Calculations on ML SnTe (structure type: SnS) (at +4% biaxial strain, in a form that is relaxed from a start with the two planes slid opposite ways, and the metals close together between the chalcogens, on the polar form's lattice) with GGA-PBEsol (remark: not checked against measurements; the gap closes, so it's sensitive to the k-mesh) yield a total energy with respect to the polar structure of 235.14 meV per 4-atom cell. Calculations on a surface O atom (bonded to 2 Hf, and to Ti of the adsorbate; 0.8 Å below the adsorbate-free surface's top heavy atom; one of 2 alike) beside the adsorbed product of the step O-H* + Ti(OiPr)4 → O-Ti(OiPr)3* + iPrOH on hydroxylated monoclinic HfO2(001), with 7.6 bridging OH per nm² (coverage 0.95 per nm²) with HSE06 ΔSCF on r2SCAN+rVV10 geometries (remark: its lab check passed, but had no case like this; the product may have lower forms) yield an O 1s binding energy (referenced to the vacuum level of the adsorbate-free surface, calibrated to one measured line) of 534.84 eV and an O 1s BE shift from the substrate signal of -0.47 eV. With RPBE//rev-vdW-DF2, we obtain for the reaction Ru(CH2CHCHCH2)(CO)3* → Ru(CH2CHCHCH2)(CO)2* + CO* on Ru(0001) precovered with 7.5 NH per nm² (1.59 nm² cell) (remark: the layer has a lower arrangement that the search missed) a transition-state level on the energy profile, with the gas-phase reactant as zero of 0.24 eV. With HISS, we obtain for V_O with 2 N substituting for 2 adjacent O, near the amorphous SiO2/amorphous InGaZnO4 interface (within non-crystalline SiO2, 0.3 Å from interface no. 1) (remark: one site in one model; one charge is only metastable; the defect moves or rebonds away from this site; includes a wider rearrangement of the stack; the same calculation in HSE06 missed its lab check) a Fermi level above the amorphous InGaZnO4 VBM at which charge states 0 and -1 have equal formation energy of 5.60 eV and a Fermi level above the amorphous InGaZnO4 VBM at which charge states 0 and -2 have equal formation energy of 4.31 eV.